## BaPd2Si [Pmmn]
r2SCAN meta-GGA results
electrons per atom (filled shells, Ba 5p): 6.0
band centre from the Fermi level (filled shells, Ba 5p): -14.11 eV
electrons per atom (filled shells, Pd 4d): 9.4
band centre from the Fermi level (filled shells, Pd 4d): -3.52 eV
electrons per atom (filled shells, Si 3p): 3.2
band centre from the Fermi level (filled shells, Si 3p): -3.23 eV

## CaZrIr<sub>2</sub>Al [#119]
r2SCAN meta-GGA results
electrons per atom (filled shells, Zr 4d): 3.1
band centre from the Fermi level (filled shells, Zr 4d): -2.75 eV
electrons per atom (filled shells, Ir 5d): 8.2
band centre from the Fermi level (filled shells, Ir 5d): -2.87 eV
electrons per atom (filled shells, Al 3p): 2.2
band centre from the Fermi level (filled shells, Al 3p): -3.28 eV

## LiGaSi2O6 [C2/c]
r2SCAN meta-GGA results
electrons per atom (filled shells, Ga 4s): 0.5
band centre from the valence band top (filled shells, Ga 4s): -6.12 eV
electrons per atom (filled shells, Ga 4p): 0.8
band centre from the valence band top (filled shells, Ga 4p): -3.97 eV
electrons per atom (filled shells, Si 3p): 0.9
band centre from the valence band top (filled shells, Si 3p): -4.36 eV

## La2YMgN [P4/mmm]
r2SCAN+rVV10 results
electrons per atom (filled shells, N 2p): 4.0
band centre from the Fermi level (filled shells, N 2p): -3.07 eV

## Y<sub>3</sub>RhCu<sub>3</sub> [#12]
r2SCAN meta-GGA results
electrons per atom (filled shells, Y 4d): 2.1
band centre from the Fermi level (filled shells, Y 4d): -2.11 eV
electrons per atom (filled shells, Rh 4d): 8.5
band centre from the Fermi level (filled shells, Rh 4d): -2.42 eV
electrons per atom (filled shells, Cu 3d): 9.7
band centre from the Fermi level (filled shells, Cu 3d): -3.26 eV

## Sr<sub>2</sub>NiIrZn<sub>6</sub> [#166]
r2SCAN meta-GGA results
electrons per atom (filled shells, Ni 3d): 9.1
band centre from the Fermi level (filled shells, Ni 3d): -2.14 eV
electrons per atom (filled shells, Ir 5d): 8.6
band centre from the Fermi level (filled shells, Ir 5d): -2.66 eV
electrons per atom (filled shells, Zn 3d): 10
band centre from the Fermi level (filled shells, Zn 3d): -7.36 eV

## LaIrPdSi<sub>2</sub> [#119]
r2SCAN meta-GGA results
electrons per atom (filled shells, Pd 4d): 9.2
band centre from the Fermi level (filled shells, Pd 4d): -4.22 eV
electrons per atom (filled shells, Si 3p): 2.8
band centre from the Fermi level (filled shells, Si 3p): -3.88 eV

## LaWN<sub>3</sub> (lanthanum tungsten nitride) [#161]
r2SCAN meta-GGA results
electrons per atom (filled shells, La 5d): 1.2
band centre from the valence band top (filled shells, La 5d): -3.11 eV
electrons per atom (filled shells, La 4f): 0.2
band centre from the valence band top (filled shells, La 4f): -1.86 eV
electrons per atom (filled shells, W 5d): 3.4
band centre from the valence band top (filled shells, W 5d): -4.26 eV

## La<sub>2</sub>CrO<sub>6</sub> [#15]
r2SCAN meta-GGA results
electrons per atom (filled shells, La 5d): 1.1
band centre from the valence band top (filled shells, La 5d): -1.83 eV
electrons per atom (filled shells, La 4f): 0.2
band centre from the valence band top (filled shells, La 4f): -0.95 eV
electrons per atom (filled shells, Cr 3d): 3.9
band centre from the valence band top (filled shells, Cr 3d): -4.47 eV

## BaMgAu<sub>4</sub>Sn<sub>2</sub> [#166]
r2SCAN meta-GGA results
electrons per atom (filled shells, Sn 5p): 3.2
band centre from the Fermi level (filled shells, Sn 5p): -3.26 eV

## SrCoPoO<sub>5</sub> [#15]
r2SCAN+U results
electrons per atom (filled shells, Co 3d): 7.1
band centre from the valence band top (filled shells, Co 3d): -2.70 eV
electrons per atom (filled shells, Po 6p): 1.3
band centre from the valence band top (filled shells, Po 6p): -5.51 eV
electrons per atom (filled shells, O 2p): 5.1
band centre from the valence band top (filled shells, O 2p): -2.80 eV

## CrPd9Ga2 [P4/mmm]
r2SCAN meta-GGA results
electrons per atom (filled shells, Cr 3d): 4.8
band centre from the Fermi level (filled shells, Cr 3d): -1.90 eV
electrons per atom (filled shells, Pd 4d): 9.3
band centre from the Fermi level (filled shells, Pd 4d): -2.77 eV
electrons per atom (filled shells, Ga 4s): 1.2
band centre from the Fermi level (filled shells, Ga 4s): -6.47 eV

## Tl<sub>2</sub>U<sub>3</sub>Te<sub>6</sub> [#12]
r2SCAN+rVV10 results
electrons per atom (filled shells, Tl 6s): 1.9
band centre from the Fermi level (filled shells, Tl 6s): -5.23 eV
electrons per atom (filled shells, Tl 6p): 1.0
electrons per atom (filled shells, U 6d): 2.3
electrons per atom (filled shells, U 5f): 3.0
band centre from the Fermi level (filled shells, U 5f): -0.66 eV

## Ba3ZnIrO6 [C2/c]
r2SCAN meta-GGA results
electrons per atom (filled shells, O 2p): 5.1
band centre from the valence band top (filled shells, O 2p): -3.53 eV

## NdPdSb [P63/mmc]
r2SCAN meta-GGA results
electrons per atom (filled shells, Nd 5d): 2.1
band centre from the Fermi level (filled shells, Nd 5d): -2.90 eV
electrons per atom (filled shells, Pd 4d): 9.4
band centre from the Fermi level (filled shells, Pd 4d): -3.47 eV
electrons per atom (filled shells, Sb 5s): 1.5
band centre from the Fermi level (filled shells, Sb 5s): -10.24 eV

## PbNiUO<sub>6</sub> [#149]
r2SCAN+U results
electrons per atom (filled shells, U 6d): 1.7
band centre from the valence band top (filled shells, U 6d): -3.66 eV
electrons per atom (filled shells, U 5f): 2.4
band centre from the valence band top (filled shells, U 5f): -2.01 eV
electrons per atom (filled shells, O 2p): 4.7
band centre from the valence band top (filled shells, O 2p): -2.39 eV

## C<sub>18</sub>H<sub>20</sub>CuN<sub>6</sub>O<sub>10</sub> [#2]
r2SCAN+rVV10 results
electrons per atom (filled shells, N 2p): 3.1
band centre from the valence band top (filled shells, N 2p): -4.86 eV
electrons per atom (filled shells, H 1s): 0.6
band centre from the valence band top (filled shells, H 1s): -5.90 eV

## CaSn<sub>4</sub>Se<sub>5</sub> [#71]
r2SCAN+rVV10 results
electrons per atom (filled shells, Sn 5s): 1.9
band centre from the valence band top (filled shells, Sn 5s): -6.42 eV
electrons per atom (filled shells, Sn 5p): 1.7
electrons per atom (filled shells, Se 4p): 4.7
band centre from the valence band top (filled shells, Se 4p): -3.52 eV

## In<sub>4</sub>GaSn [#12]
r2SCAN meta-GGA results
electrons per atom (filled shells, In 5s): 1.3
band centre from the Fermi level (filled shells, In 5s): -4.78 eV
electrons per atom (filled shells, In 5p): 1.7
band centre from the Fermi level (filled shells, In 5p): -3.49 eV
electrons per atom (filled shells, Ga 4s): 1.2
band centre from the Fermi level (filled shells, Ga 4s): -6.04 eV

## FeAuZn [P4/nmm]
r2SCAN meta-GGA results
electrons per atom (filled shells, Fe 3d): 6.8
band centre from the Fermi level (filled shells, Fe 3d): -2.65 eV
electrons per atom (filled shells, Au 5d): 9.8
band centre from the Fermi level (filled shells, Au 5d): -4.74 eV
electrons per atom (filled shells, Zn 3d): 10
band centre from the Fermi level (filled shells, Zn 3d): -7.64 eV

## BiHgI [C2/m]
r2SCAN+rVV10 results
electrons per atom (filled shells, I 5p): 5.5
band centre from the valence band top (filled shells, I 5p): -2.46 eV

## La<sub>3</sub>Pt<sub>7</sub>Ag<sub>2</sub> [#166]
r2SCAN meta-GGA results
electrons per atom (filled shells, Ag 4d): 9.7
band centre from the Fermi level (filled shells, Ag 4d): -5.16 eV

## La2Ni3Ga5 [Ibam]
r2SCAN meta-GGA results
electrons per atom (filled shells, Ga 4s): 1.1
band centre from the Fermi level (filled shells, Ga 4s): -6.44 eV
electrons per atom (filled shells, Ga 4p): 2.2
band centre from the Fermi level (filled shells, Ga 4p): -2.95 eV

## Ba<sub>2</sub>FePdO<sub>6</sub> [#225]
r2SCAN+U results
electrons per atom (filled shells, Ba 5p): 5.9
band centre from the valence band top (filled shells, Ba 5p): -10.01 eV
electrons per atom (filled shells, Fe 3d): 5.7
band centre from the valence band top (filled shells, Fe 3d): -5.51 eV
electrons per atom (filled shells, Pd 4d): 7.8
band centre from the valence band top (filled shells, Pd 4d): -4.02 eV